Computed values

formula	space group	case	method	result
CaSn2S3	I4/mmm	(110) surface, 8.6 Å film	optPBE-vdW	ionization potential (IP) 4.16 eV
arsenopyrite-type RhP2	P21/c	(100) surface, 10.6 Å film	optB88-vdW	conduction band minimum below the vacuum level 5.32 eV
Rb2AgNbS4	-	slab cut parallel to the (010) plane, approximately 14 Å thick, with Se on the outermost S sites	HSE06	conduction band minimum below the vacuum level 3.03 eV
CuAl2-type AgIn2	-	In-site Nb, 1/16 substitution	r2SCAN	density of states within about 0.4 eV of the Fermi energy 0.449 states/eV per atom